Simulation summary

We ran PBEsol on HfMn$_3$Fe$_3$SiGe$_5$ in P2 and found that its formation energy is -0.36 eV/atom. We ran PBEsol on CdHgSeTe in R3m and found that its lattice constant a is 4.468 Å and its lattice constant c is 21.87 Å. When the (11$\bar{2}$0) surface plane of LaYO$_3$ (lanthanum yttriate) in P3m1 (7.6 Å film) is calculated with r²SCAN, the theoretical band gap is 3.38 eV. We ran WC on neutral antisite Sb on the Al sublattice (SbAl) (site 2 of 2) in InAl$_3$Sb$_4$ in Amm2 (32-atom cell, from the pure elements) (remark: doubtful: it includes the strain energy of another functional's geometry) and found that its formation energy is 1.70 eV. We ran LDA on Pd substituting for Ir in Ta2NbIr in Fm-3m (25% Pd) and found that its density of states within about 0.4 eV of the Fermi level is 0.662 states/eV per atom. When alpha-silver difluoride is calculated with PBE+rVV10L, the density of states within about 0.4 eV of the Fermi level is 0.563 states/eV per atom. We ran rev-vdW-DF2 on GeSb$_2$Se$_2$Te$_2$ in R3m (remark: doubtful: the gap is so narrow that the bands may be inverted) and found that its hole mass (harmonic mean over directions) is 1.020 m_e. We ran PBEsol on RhCoPt$_2$ in C2/m and found that its shortest distance between two atoms is 2.653 Å. We ran r²SCAN on SiGe7 in P3m1 and found that its theoretical widest gap near the Fermi level is 0.319 eV and its theoretical gap between filled and empty levels is 0.319 eV. When a neutral N vacancy (VN) (site 4 of 4) in Ge$_3$Si$_3$N$_8$ in C2 (28-atom cell, from the pure elements) is calculated with r2SCAN+D3(BJ) (remark: doubtful: it includes the strain energy of another functional's geometry), the formation energy is 3.91 eV. We ran PBE on Li4Cd2SiGeO8 in C2 and found that its density is 4.005 g/cm³, its mean distance to the nearest neighbour is 1.841 Å, its lattice constant a is 8.142 Å, its lattice constant b is 7.578 Å, its lattice constant c is 6.469 Å and its β of the conventional cell is 90.17 °. When ZnSiN$_2$ (zinc silicon nitride) in R$\bar{3}$m is calculated with HSE06@PBE, the theoretical band gap is 3.42 eV. When a neutral O interstitial (O$_\text{i}$) in BaCaNb$_2$O$_6$ in Amm2 (30-atom cell) is calculated with PBE, the density of states within about 0.4 eV of the Fermi level is 0.216 states/eV per atom. We ran r2SCAN+rVV10 on the (001) surface of rock-salt YBi in Fm-3m (12.7 Å film) (remark: doubtful: it includes the strain energy of another functional's geometry) and found that its surface energy is 0.67 J/m2. When a ZnSnAsP(010) slab in Cc (12.2 Å film) is calculated with WC (remark: doubtful: it includes the strain energy of another functional's geometry), the surface energy is 0.74 J/m2. We ran PBE on the (111) surface of NiSi2 in Fm-3m (15.7 Å film) and found that its surface energy is 0.99 J/m2.